Calculated properties

At the DFT-r2SCAN level, an O vacancy holding one H (charge 0; with one electron trapped on metals) in amorphous Ga2O3 (remark: not checked against measurements; a learned potential made the glass; such forms are almost never the stable ones; some sites may ionize in a larger cell) shows a σ of the entire EPR pattern (In, Ga and H hfs), avg. of 23 sites of 109.4 mT, a total In, Ga and H hyperfine broadening of the ESR signal (1σ), lowest of 23 sites of 40.1 mT, a total In, Ga and H hyperfine broadening of the ESR signal (1σ), highest of 23 sites of 181.7 mT and a standard deviation (1σ) across 23 sites of the overall rms ESR linewidth from In, Ga and H hyperfine coupling of 40.1 mT. At the HSE06 on r2SCAN geometries level, an O vacancy holding one H (charge 0; with one electron trapped on metals) in a-InGaZnO4 cooled at a rate of 270 × 10¹² K/s (remark: not checked against measurements; a learned potential made the glass; such forms are almost never the stable ones; some sites may ionize in a larger cell; some sites aren't minima in HSE06) shows a σ of the entire EPR pattern (In, Ga and H hfs), avg. of 11 sites of 459.1 mT, a total In, Ga and H hyperfine broadening of the ESR signal (1σ), lowest of 11 sites of 123.0 mT, a total In, Ga and H hyperfine broadening of the ESR signal (1σ), highest of 11 sites of 767.2 mT and a standard deviation (1σ) across 11 sites of the overall rms ESR linewidth from In, Ga and H hyperfine coupling of 215.5 mT. According to DFT-r2SCAN, an O vacancy (charge +1; the missing O was bonded to 1 In, 1 Ga and 1 Zn; nearest metals In at 1.5 Å, Zn at 2.1 Å, Zn at 2.8 Å, Ga at 3.2 Å and Ga at 3.4 Å) in amorphous In-Ga-Zn-O (In:Ga:Zn = 4:2:3) (remark: not checked against measurements; a learned potential made the glass; this form is never the stable one in HSE06) has a standard deviation of the full EPR spectrum due to In, Ga and H hyperfine splittings of 567.7 mT, a standard deviation σ of the entire In, Ga and H hyperfine pattern in ESR after removing the nucleus with the largest contribution of 18.7 mT and a spin participation ratio (as a fraction of a cell of about 170 atoms) of 0.039. At the DFT-r2SCAN level, an O vacancy holding one H (charge 0; as H on metal; the missing O was bonded to 1 Ga and 3 Zn; nearest metals Zn at 1.5 Å, Ga at 2.1 Å, Zn at 2.6 Å, Zn at 3.1 Å and Ga at 3.2 Å) in amorphous In-Ga-Zn-O (In:Ga:Zn = 1:3:6) (remark: not checked against measurements; a learned potential made the glass; this form is never the stable one in HSE06) shows a standard deviation of the full EPR spectrum due to In, Ga and H hyperfine splittings of 63.1 mT, a standard deviation σ of the entire In, Ga and H hyperfine pattern in ESR after removing the nucleus with the largest contribution of 40.5 mT and a spin participation ratio (as a fraction of a cell of about 150 atoms) of 0.054. According to DFT-r2SCAN, an O vacancy (charge +1; the missing O was bonded to 2 Ga and 1 Zn; nearest metals Ga at 1.7 Å, Ga at 2.9 Å, Zn at 3.0 Å, Ga at 3.0 Å and Ga at 3.7 Å) in a-Ga-Zn-O (cation ratio Ga:Zn = 1:1) (remark: not checked against measurements; a learned potential made the glass; this form is never the stable one in HSE06) has a standard deviation of the full EPR spectrum due to In, Ga and H hyperfine splittings of 139.7 mT, a standard deviation σ of the entire In, Ga and H hyperfine pattern in ESR after removing the nucleus with the largest contribution of 3.9 mT and a spin participation ratio (as a fraction of a cell of about 160 atoms) of 0.019. According to LAK on r2SCAN geometries, an O vacancy (charge +1; the missing O was bonded to 4 In; nearest metals In at 1.7 Å, In at 2.2 Å, In at 2.3 Å, In at 2.4 Å and Zn at 3.7 Å) in amorphous In-Ga-Zn-O (In:Ga:Zn = 5:1:6) (remark: not checked against measurements; a learned potential made the glass; it may ionize in a larger cell; this form is never the stable one in HSE06) has a standard deviation of the full EPR spectrum due to In, Ga and H hyperfine splittings of 259.2 mT, a standard deviation σ of the entire In, Ga and H hyperfine pattern in ESR after removing the nucleus with the largest contribution of 65.6 mT and a spin participation ratio (as a fraction of a cell of about 160 atoms) of 0.094. According to DFT-r2SCAN, an O vacancy (charge +1; the missing O was bonded to 1 Ga and 2 Zn; nearest metals Ga at 1.9 Å, Zn at 2.2 Å, Zn at 2.3 Å, Zn at 3.3 Å and Zn at 3.4 Å) in a-Ga-Zn-O (cation ratio Ga:Zn = 1:2) (remark: not checked against measurements; a learned potential made the glass; this form is never the stable one in HSE06) has a standard deviation of the full EPR spectrum due to In, Ga and H hyperfine splittings of 55.8 mT, a standard deviation σ of the entire In, Ga and H hyperfine pattern in ESR after removing the nucleus with the largest contribution of 2.1 mT and a spin participation ratio (as a fraction of a cell of about 160 atoms) of 0.046. According to DFT-r2SCAN, an O vacancy holding one H (charge 0; as H on metal; the missing O was bonded to 5 Zn; nearest metals Zn at 2.0 Å, Zn at 2.2 Å, Zn at 2.2 Å, Zn at 2.4 Å and Zn at 2.4 Å) in a-Ga-Zn-O (cation ratio Ga:Zn = 1:5) (remark: not checked against measurements; a learned potential made the glass; it may ionize in a larger cell; this form is never the stable one in HSE06) has a standard deviation of the full EPR spectrum due to In, Ga and H hyperfine splittings of 6.7 mT, a standard deviation σ of the entire In, Ga and H hyperfine pattern in ESR after removing the nucleus with the largest contribution of 2.0 mT and a spin participation ratio (as a fraction of a cell of about 150 atoms) of 0.065.